Computed values

- ZrAsS (space group Immm, orthorhombic), (100) slab, 8.9 Å film: r2SCAN mean distance to the nearest neighbour 2.527 Å, distance between the film's outermost nuclei 7.785 Å, shortest distance between two atoms 2.388 Å
- NiCo2Ti2Si4 (space group P-3m1, trigonal), (11-20) slab, 3.8 Å film: r2SCAN mean distance to the nearest neighbour 2.198 Å, distance between the film's outermost nuclei 2.010 Å, shortest distance between two atoms 2.152 Å
- Zn2KCsAs2 (space group P-3m1, trigonal), (11-20) slab, 10.5 Å film: HSE06 mean distance to the nearest neighbour 2.735 Å, distance between the film's outermost nuclei 9.843 Å, shortest distance between two atoms 2.301 Å
- GaFe5V4 (space group P4/mmm, tetragonal), (110) slab, 6.0 Å film: PBEsol mean distance to the nearest neighbour 2.353 Å, distance between the film's outermost nuclei 4.684 Å, shortest distance between two atoms 2.276 Å